Simulation summary

We ran MS0 on Pb6MgS7 [C2/m, no. 12] and found that its directional harmonic mean hole mass ⟨1/m_h*⟩⁻¹ is 0.275 m₀.
When the point defect Si(Ge) in Co6BGe2 [P-62m, no. 189] (on 1 of 6 sublattice sites) is calculated with r2SCAN, the average DOS within approximately ±0.4 eV of the Fermi level is 0.799 states/eV per atom, the near-E_F spin polarization is -70.14 %, the total magnetic moment per cell is 21.92 μ_B and the maximum atom-resolved spin moment is 1.346 μ_B.